Simulation summary

According to DFT (r2SCAN), an O atom (bonded to 3 In and 1 Zn; 3.11 Å from the defect) at interstitial H (charge +1; as a hydroxyl; nearest metals In at 2.6 Å, Zn at 2.7 Å, In at 2.7 Å, In at 2.7 Å and In at 2.8 Å) in amorphous In-Ga-Zn oxide (In:Ga:Zn = 2:1:2) (remark: such values missed their lab check; a learned potential made the glass) has an oxygen-17 quadrupolar coupling C_Q of -0.90 MHz and an EFG asymmetry parameter η of 0.64. At the optB88-vdW//rev-vdW-DF2 level, MoOCl* → MoO* + Cl* on the Mo/N-terminated β-Mo2N(001) surface (remark: this method puts whole depositions too far uphill) shows a surface reaction energy ΔE, each adsorbate in its own cell of 0.89 eV. At the r²SCAN-D4//ωB97X-D3(BJ) level, the gas-phase dissociation Si(NMe2)2(NEtMe) → Si(NMe2)(NEtMe) + NMe2 (remark: not checked against measurements) shows a dissociation energy at 0 K of 2.01 eV. At the DFT (r2SCAN) level, an O atom (bonded to 2 In and 1 Zn; 3.99 Å from the defect) at interstitial H (charge -1; as H on metal; nearest metals In at 1.9 Å, In at 1.9 Å, Zn at 2.9 Å, Ga at 3.1 Å and Zn at 3.7 Å) in amorphous InGaZnO4 quenched at 270 K/ps (remark: not checked against measurements; a learned potential made the glass; usually not the lowest form at this charge; without the cell's charged background, about 0.2 eV higher per unit of positive charge; with the core hole its sign may differ) shows an initial-state contribution to the O 1s binding energy shift from the average over O atoms in the defect-free film of -0.30 eV and a ΔEB(O 1s, initial state) with respect to the same site in the defect-free cell of 0.11 eV. At the hybrid DFT (HSE06) level, Ru on B's site in Al7BN8 in Cm (an ordered alloy, with the pure elements as reservoirs) (remark: a hybrid suits this metal reservoir poorly; not checked against measurements) shows a defect formation energy ΔHD,q (q = -2, EF = EV) of 9.84 eV. According to r²SCAN+rVV10, one Ir atom on free-standing monolayer 1H-MoS2 with three empty S columns about one ring (where it lands, in a periodic sheet of 75 atoms) has an energy of the highest occupied state referenced to the atom-side vacuum level of -5.54 eV and an ε_LUMO relative to E_vac on the atom's side of -5.20 eV. At the rev-vdW-DF2 level, the reaction CH3C(CH3)OH* → CH3C(CH3)O* + H* on Co(0001) (remark: this method missed its lab check) shows an activation barrier relative to the adsorbed reactant of 0.69 eV. According to HISS, an O2_i molecule in a-In-Ga-Zn-O at an In:Ga:Zn atomic ratio of 3:1:1 (at a site beside a void where it rests at charge 0 as a triplet O2 molecule, with O bonded to no metal, and O bonded to no metal) (remark: a learned potential made the glass; not checked against measurements, and a related check on crystals missed; one site in one model) has a transition level ε(0/-2) measured down from the CBM of 0.37 eV, a transition level ε(0/-1) measured down from the CBM of 0.44 eV and a transition level ε(-1/-2) measured down from the CBM of 0.29 eV. According to optB88-vdW//rev-vdW-DF2, the reaction Al(CH3)Br2* → AlBr2* + CH3* on Al-terminated Al3Ti(110) (remark: the same calculation in rev-vdW-DF2 missed its lab check) has an activation barrier relative to the adsorbed reactant of 0.35 eV and a transition-state energy referenced to the vapor-phase reactant of -1.50 eV. According to hybrid DFT (HSE06), oxygen vacancy (V_O) close to the interface between amorphous HfO2 and amorphous In3GaZn2O8 (2.9 Å into the amorphous In3GaZn2O8 from interface 1, total charge +1, reaction: H in the O vacancy → the vacancy + H on a nearby anion) (remark: one path at one site in one model; not checked against measurements) has an activation energy of the forward reaction of 1.19 eV. According to r²SCAN + Boltzmann transport, full-Heusler Au2ScAl (remark: this method missed its lab check; the phonons aren't converged; the lattice has imaginary phonons at 295 K in one or more functionals; the mean free path is too short for Boltzmann transport to be reliable) has an electron mean free path at 295 K, ρλ/ρph of 2.44 nm and a current-weighted electron MFP at 295 K of 2.80 nm. At the r²SCAN ΔSCF on r²SCAN+rVV10 geometries level, an Al atom (bonded to 2 C and Cl, and to F of the surface) of intact adsorbed AlMe2Cl on α-cristobalite SiO2(101) with 4.9 F per nm² (coverage 0.61 per nm²) (remark: not checked against measurements) shows a ΔBE(Al 2p3/2) vs. Al bonded to 2 C and Cl in AlMe2Cl(g) of -0.77 eV, an initial-state part of the Al 2p3/2 shift (relative to Al bonded to 2 C and Cl in gaseous AlMe2Cl) of -0.12 eV and a final-state (screening) part of the Al 2p3/2 shift (relative to Al bonded to 2 C and Cl in gaseous AlMe2Cl) of -0.65 eV. According to r²SCAN+rVV10, the etch step CCl4(g) → CCl3 (near the surface, with no covalent bond to it) + Cl (on 1 Si), where the CCl3 is held as a cation (CCl4 breaking its C-Cl bond) on clean (0001) face of beta-Si3N4 (1.50 nm² cell) (remark: the surface is metastable, as it has a lower form; charges from the smooth valence density) has a net Bader charge on the atoms originating from the gas, with the products adsorbed of -0.38 e. At the r²SCAN+rVV10//rev-vdW-DF2 level, CH3CH2CH3(ads) → CH3CH2CH2(ads) + H(ads) on the W(110) surface (remark: the same calculation in rev-vdW-DF2 missed its lab check) shows an activation barrier relative to the adsorbed reactant of 0.67 eV and a transition-state energy referenced to the vapor-phase reactant of 0.20 eV. At the DFT (r2SCAN) level, Ge on the Ta site in B-Ta2O5 shows a dNN(Ge–O) at q = +1 of 1.79 Å, a Δr(Ge) from the lattice site, q = +1 of 0.20 Å, a dNN(Ge–O) at q = 0 of 1.85 Å, a Δr(Ge) from the lattice site, q = 0 of 0.16 Å, a dNN(Ge–O) at q = -1 of 1.83 Å and a Δr(Ge) from the lattice site, q = -1 of 0.12 Å. At the rev-vdW-DF2//r²SCAN+rVV10 level, the reaction [C6H5S]* + HfCl4 → Cl* + [C6H5S]HfCl3 at a full inhibitor layer of benzenethiol (bound by PhSH + OH* → C6H5S* + H2O; 4.2 per nm²) on amorphous HfO2 with 6.7 OH per 100 Å² of surface (1.19 nm² cell) (remark: not checked against measurements; one patch of a glass that a learned potential made; other bonds change too) shows a saddle-point energy relative to the isolated reactants of 0.33 eV, an activation barrier from the adsorbed state of 0.62 eV and a reaction energy from the separated reactants to the separated products of 0.16 eV. According to B3LYP-D4/C-PCM, the first transition state in the aqueous cleavage of the Si-C bond of Si(OSiH3)(OH)2-CH3 (a cluster model of a low-k organosilicate) by OH⁻ (3 further explicit waters, etchant at 1 mol/L, associative path; at this point: Si-O forms and H transfer) has a Si-C bond distance (bond to the leaving group) of 1.865 Å, a magnitude of the imaginary frequency ν‡ of 158 cm⁻¹, a Si-O distance (forming bond) of 2.383 Å and a ∠(forming bond, bond to LG) of 82 deg. At the r²SCAN+rVV10 level, wurtzite-type AlN with boron on 8.33% of the cation sites, filling adjoining basal planes sequentially (stress-free, Al44B4N48 cell, single domain) (remark: not checked against measurements) shows a piezoelectric stress constant e33 of 1.51 C/m2, a piezoelectric stress constant e31 of -0.53 C/m2, a piezoelectric stress constant e15 of -0.24 C/m2 and a thin-film piezoelectric stress constant e31,f (clamped) of -0.95 C/m2. According to ωB97M-V/C-PCM//B3LYP-D4, Ge–H bond oxidation in Ge(GeH3)(OH)2-H (germanium cluster model) by aqueous H2O2 (3 further explicit waters, etchant at 1 mol/L, one-step oxidation) (remark: this method missed its lab check; probably too high, as this functional overestimates saddles with a long O-O bond) has a Gibbs energy barrier at 25 °C measured from the free reactants (Ge-H and O-O bond scission, Ge-O and H-O bond formation, transfer of 4 H) of 159.3 kJ mol⁻¹. According to PBEsol + Kubo-Greenwood, randomly placed W vacancies in WC in P-6m2, #187 (2.9 per 100 lattice sites, or 6% of the W sites, atoms at rest, averaged over directions) (remark: not checked against measurements) has a residual (zero-temperature) resistivity of 208 μΩ cm and a ratio of residual resistivity ρ0 to defect content of 71 μΩ cm per % of sites. According to ωB97M-V//ωB97X-D3(BJ), F atom elimination from SiF2(NH2)2 upon gas-phase electron capture to leave the SiF(NH2)2⁻ anion (remark: not checked against measurements) has an Eth (thermochemical, 0 K) of 5.87 eV. At the rev-vdW-DF2//r²SCAN+rVV10 level, WF6 adsorbed on hydroxylated wurtzite ZnO(0001), with 5.6 bridging OH per nm² (coverage 0.92 per nm², intact) (remark: not checked against measurements; the slab has an unscreened polarization field; a bond of the surface opens) shows an E_ads (negative for stable adsorption) of -2.66 eV. At the one-shot HSE06 on r²SCAN+rVV10 orbitals and geometries level, a Pbcn Hf0.5Zr0.5O2 (001) slab in vacuum (4 cation layers) (indexed on a 5.0 × 5.7 × 5.2 Å cell, Hf and Zr in alternate planes, bare) (remark: not checked against measurements; the k-mesh can miss a band edge) shows a mean electron affinity χ of the two faces, referenced to the bulk conduction band minimum of 1.96 eV. According to ωB97M-V//ωB97X-D3(BJ), the gas-phase dissociation Ni(EtCp)F⁻ → Ni(EtCp) + F⁻ (remark: not checked against measurements; the double hybrid and the other functionals disagree) has a D(0 K) of 3.05 eV. At the hybrid DFT (HSE06) level, interstitial H near the interface of Si3N4 on Si(001) (4.3 Å into the amorphous Si3N4 from interface 2, bonded to 1 N at charge +1, bonded to 1 Si at charge -1) (remark: one site in one model; one charge is only metastable; this method missed its lab check; includes rebonding) shows a ΔQ (+1/0) of 5.9 amu^½ Å. According to DFT-LDA, TiO2 (rutile) ((111) film clamped to the lattice of RhO2, space group C2/m, the ideal rutile cell's axes a ≤ b) (remark: the same calculation in PBEsol on the r2SCAN+rVV10 structure missed its lab check; its symmetry isn't settled) has an electronic contribution to the permittivity along a of 7.42, an ε∞ along b of 7.42 and an optical dielectric constant along the c axis of 8.66. At the ωB97X-D3(BJ) level, the gas-phase oxidative addition CoCp(CO) + CH3CH2I → Co(C2H5)CpI(CO) shows an activation entropy ΔS‡ at 298 K and 1 bar (triplet pathway, relative to isolated reactants) of -167.8 J/(mol K) and a ΔZPE‡ relative to separated reactants (triplet path) of -5.4 kJ mol⁻¹. According to LAK, LaCu2 in P6/mmm, #191 (remark: not checked against measurements) has a ρ₀λ product along a (constant mean free path approximation) of 10.1 ×10⁻¹⁶ Ω m², a resistivity–mean free path product for transport along c, constant-λ approximation of 15.7 ×10⁻¹⁶ Ω m² and a ρλ averaged over directions at constant λ of 11.4 ×10⁻¹⁶ Ω m². According to harmonic transition-state theory on r²SCAN+rVV10//rev-vdW-DF2, BHOC(CF3)(CHC(CF3)(O))* → BOC(CF3)(CHC(CF3)(O))* + H* on Ir(211) (remark: the same calculation in rev-vdW-DF2 missed its lab check on barriers) has a log10(k1/s⁻¹), forward step, T = 200 °C of 7.7, a log10(k1/s⁻¹), forward step, T = 300 °C of 8.7, a log10(k1/s⁻¹), forward step, T = 400 °C of 9.5 and a log10 of the reverse rate constant in s⁻¹ at 300 °C, per site at unit coverages of -3.4. According to ωB97M-V//PBE0-D3(BJ), the gas-phase reaction PH2(NMe2) → PH3 + MeN=CH2 (remark: not checked against measurements) has a reaction enthalpy change, ΔH_rxn (298 K) of 79.8 kJ mol⁻¹, a Gibbs free energy of reaction at 298 K and 1 bar of 35 kJ mol⁻¹, a Gibbs free energy of reaction at 500 K and 1 bar of 5 kJ mol⁻¹ and a Gibbs free energy of reaction at 700 K and 1 bar of -24 kJ mol⁻¹. According to ωB97M-V//ωB97X-D3(BJ), the gas-phase dissociative electron attachment e⁻ + TiCl3(SMe) → TiCl3 + SMe⁻ (remark: not checked against measurements; unsure, as CCSD(T) disagrees) has an Eth (thermochemical, 0 K) of 0.63 eV. According to r²SCAN on r²SCAN+rVV10 geometries, an N atom (bonded to 2 H and C, and to Zr of the surface; donating an H bond to O) of intact adsorbed aniline on bare, unpassivated (-111) surface of the monoclinic polymorph of ZrO2 (coverage 0.75 per nm²) has a Bader atomic charge q(N) in the electronic ground state of -1.30 e, a Bader charge of N with the core hole (hole charge included) of -1.28 e and a Bader electrons gained by the adsorbate upon core-hole creation (overestimates the charge transfer) of 0.17.